an isolated pair of neutral Os atoms, lowest electronic state found, classical scattering by the repulsive part of the potential, by centre-of-mass energy; scalar-relativistic r2SCAN (remark: not checked against measurements); elastic momentum-transfer cross section Q_m at 100 eV 5.12 Å²; elastic momentum-transfer cross section Q_m at 300 eV 3.57 Å²; elastic momentum-transfer cross section Q_m at 1000 eV 2.19 Å²; elastic momentum-transfer cross section Q_m at 3000 eV 1.30 Å²
an isolated pair of neutral S and I atoms, lowest electronic state found, classical scattering by the repulsive part of the potential, by centre-of-mass energy; scalar-relativistic r2SCAN (remark: not checked against measurements); elastic momentum-transfer cross section Q_m at 100 eV 4.60 Å²; elastic momentum-transfer cross section Q_m at 300 eV 2.71 Å²; elastic momentum-transfer cross section Q_m at 1000 eV 1.36 Å²; elastic momentum-transfer cross section Q_m at 3000 eV 0.650 Å²
free pair of neutral silicon and antimony atoms, lowest-energy state found, classical scattering from the repulsive branch, as a function of c.m. collision energy; scalar-relativistic Hartree-Fock (remark: not checked against measurements); elastic momentum-transfer cross section Q_m at 100 eV 4.08 Å²; elastic momentum-transfer cross section Q_m at 300 eV 2.42 Å²; elastic momentum-transfer cross section Q_m at 1000 eV 1.25 Å²
free pair of neutral boron and xenon atoms, lowest-energy state found, classical scattering from the repulsive branch, as a function of c.m. collision energy; scalar-relativistic Hartree-Fock (remark: not checked against measurements); elastic momentum-transfer cross section Q_m at 100 eV 3.15 Å²; elastic momentum-transfer cross section Q_m at 300 eV 1.66 Å²; elastic momentum-transfer cross section Q_m at 1000 eV 0.742 Å²; elastic momentum-transfer cross section Q_m at 3000 eV 0.307 Å²
free pair of neutral palladium and osmium atoms, lowest-energy state found, classical scattering from the repulsive branch, as a function of c.m. collision energy; scalar-relativistic r2SCAN (remark: not checked against measurements); elastic momentum-transfer cross section Q_m at 100 eV 4.97 Å²; elastic momentum-transfer cross section Q_m at 300 eV 3.35 Å²; elastic momentum-transfer cross section Q_m at 1000 eV 2.01 Å²; elastic momentum-transfer cross section Q_m at 3000 eV 1.14 Å²
free pair of neutral helium and cobalt atoms, lowest-energy state found, classical scattering from the repulsive branch, as a function of c.m. collision energy; scalar-relativistic ωB97M-V (remark: not checked against measurements); elastic momentum-transfer cross section Q_m at 100 eV 1.13 Å²; elastic momentum-transfer cross section Q_m at 300 eV 0.549 Å²; elastic momentum-transfer cross section Q_m at 1000 eV 0.221 Å²; elastic momentum-transfer cross section Q_m at 3000 eV 0.0777 Å²
free pair of neutral beryllium and boron atoms, lowest-energy state found, classical scattering from the repulsive branch, as a function of c.m. collision energy; scalar-relativistic ωB97M-V (remark: not checked against measurements); elastic momentum-transfer cross section Q_m at 100 eV 0.888 Å²; elastic momentum-transfer cross section Q_m at 300 eV 0.364 Å²; elastic momentum-transfer cross section Q_m at 1000 eV 0.115 Å²; elastic momentum-transfer cross section Q_m at 3000 eV 0.0299 Å²
free pair of neutral tin and platinum atoms, lowest-energy state found, classical scattering from the repulsive branch, as a function of c.m. collision energy; scalar-relativistic PBE0 (remark: not checked against measurements); elastic momentum-transfer cross section Q_m at 100 eV 5.66 Å²; elastic momentum-transfer cross section Q_m at 300 eV 3.75 Å²; elastic momentum-transfer cross section Q_m at 1000 eV 2.17 Å²; elastic momentum-transfer cross section Q_m at 3000 eV 1.22 Å²
an isolated pair of neutral Ru and Cd atoms, lowest electronic state found, classical scattering by the repulsive part of the potential, by centre-of-mass energy; scalar-relativistic MP2 (remark: not checked against measurements); elastic momentum-transfer cross section Q_m at 100 eV 5.07 Å²; elastic momentum-transfer cross section Q_m at 300 eV 3.24 Å²; elastic momentum-transfer cross section Q_m at 1000 eV 1.85 Å²; elastic momentum-transfer cross section Q_m at 3000 eV 1.02 Å²
free pair of neutral cobalt and platinum atoms, lowest-energy state found, classical scattering from the repulsive branch, as a function of c.m. collision energy; scalar-relativistic LDA (remark: not checked against measurements); elastic momentum-transfer cross section Q_m at 100 eV 4.11 Å²; elastic momentum-transfer cross section Q_m at 300 eV 2.72 Å²; elastic momentum-transfer cross section Q_m at 1000 eV 1.59 Å²; elastic momentum-transfer cross section Q_m at 3000 eV 0.895 Å²
free pair of neutral magnesium and niobium atoms, lowest-energy state found, classical scattering from the repulsive branch, as a function of c.m. collision energy; scalar-relativistic MP2 (remark: not checked against measurements; less sure, as one determinant describes the pair poorly); elastic momentum-transfer cross section Q_m at 300 eV 2.06 Å²; elastic momentum-transfer cross section Q_m at 1000 eV 0.997 Å²; elastic momentum-transfer cross section Q_m at 3000 eV 0.468 Å²
free pair of neutral argon and cadmium atoms, lowest-energy state found, classical scattering from the repulsive branch, as a function of c.m. collision energy; scalar-relativistic PBE0 (remark: not checked against measurements; the basis may hold a barely bound electron too tightly); elastic momentum-transfer cross section Q_m at 3000 eV 0.657 Å²
an isolated pair of neutral Fe and Rb atoms, lowest electronic state found, classical scattering by the repulsive part of the potential, by centre-of-mass energy; scalar-relativistic r2SCAN (remark: not checked against measurements); elastic momentum-transfer cross section Q_m at 100 eV 3.79 Å²; elastic momentum-transfer cross section Q_m at 300 eV 2.38 Å²; elastic momentum-transfer cross section Q_m at 1000 eV 1.31 Å²; elastic momentum-transfer cross section Q_m at 3000 eV 0.663 Å²
free pair of neutral calcium and molybdenum atoms, lowest-energy state found, classical scattering from the repulsive branch, as a function of c.m. collision energy; scalar-relativistic PBE0 (remark: not checked against measurements); elastic momentum-transfer cross section Q_m at 100 eV 3.96 Å²; elastic momentum-transfer cross section Q_m at 300 eV 2.44 Å²; elastic momentum-transfer cross section Q_m at 1000 eV 1.30 Å²; elastic momentum-transfer cross section Q_m at 3000 eV 0.637 Å²
free pair of neutral indium and tungsten atoms, lowest-energy state found, classical scattering from the repulsive branch, as a function of c.m. collision energy; scalar-relativistic r2SCAN (remark: not checked against measurements); elastic momentum-transfer cross section Q_m at 100 eV 5.51 Å²; elastic momentum-transfer cross section Q_m at 300 eV 3.54 Å²; elastic momentum-transfer cross section Q_m at 1000 eV 2.04 Å²; elastic momentum-transfer cross section Q_m at 3000 eV 1.15 Å²
an isolated pair of neutral V and Y atoms, lowest electronic state found, classical scattering by the repulsive part of the potential, by centre-of-mass energy; scalar-relativistic PBE0 (remark: not checked against measurements); elastic momentum-transfer cross section Q_m at 100 eV 3.87 Å²; elastic momentum-transfer cross section Q_m at 300 eV 2.43 Å²; elastic momentum-transfer cross section Q_m at 1000 eV 1.31 Å²; elastic momentum-transfer cross section Q_m at 3000 eV 0.649 Å²